Simulation summary

According to r²SCAN+U, monoclinic Cu2Mg3MnV4O16 (space group C2/m, no. 12) (remark: the magnetic order is undecided) has a magnetic moment per atom of 0.12 μB per atom. At the r2SCAN meta-GGA level, rhombohedral ScWCu2C (space group R-3m, no. 166) shows a magnetic moment per atom of 0.00 μB per atom. At the r²SCAN+U level, monoclinic CuMgFeO3 (space group P2/m, no. 10) shows a magnetic moment per atom of 0.00 μB per atom. According to r²SCAN+U, monoclinic ZnCo3Fe7GeO16 (space group Cm, no. 8) has a magnetic moment per atom of 1.11 μB per atom. At the r2SCAN meta-GGA level, rhombohedral Bi3ScIr4O14 (space group R-3m, no. 166) (remark: the magnetic order is undecided) shows a magnetic moment per atom of 0.00 μB per atom. According to r2SCAN meta-GGA, orthorhombic Mn22GaB6 (space group Imm2, no. 44) has a magnetic moment per atom of 0.37 μB per atom. According to r2SCAN meta-GGA, monoclinic Ca4Y2Mn3Al9 (space group C2/m, no. 12) has a magnetic moment per atom of 0.00 μB per atom. According to r²SCAN+rVV10, Ni3AgAs3 (space group P2/m) has a magnetic moment per atom of 0.00 μB per atom. According to r2SCAN meta-GGA, orthorhombic LaGaWO6 (space group Pmmn, no. 59) has a magnetic moment per atom of 0.00 μB per atom. At the DFT (PBEsol) level, tetragonal V5Mn4C2 (space group I4/mmm, no. 139) (remark: the magnetic order is undecided) shows a magnetic moment per atom of 0.07 μB per atom. At the r2SCAN meta-GGA level, Cu2Zn3O4 (space group Pca21) shows a magnetic moment per atom of 0.00 μB per atom. At the r2SCAN meta-GGA level, trigonal WMnCo2 (space group P3m1, no. 156) shows a magnetic moment per atom of 0.00 μB per atom.